Simulation summary

We ran PBEsol on rhombohedral B$_{13}$N$_{2}$ and found that its calculated energy band gap is 0.00 eV.
We ran PBEsol on YSc$_{4}$N$_{5}$ [R-3m, #166] (-2% uniaxial deformation along [1-100]) and found that its calculated energy band gap is 0.00 eV.
We ran HSE06 on TiCoCuAl [F-43m, #216] and found that its calculated energy band gap is 0.00 eV.
We ran r2SCAN on ordered Sc$_{0.125}$Al$_{0.75}$Ga$_{0.125}$N [P3m1, #156] (+2.4% uniaxial deformation along [0001]) and found that its calculated energy band gap is 2.84 eV.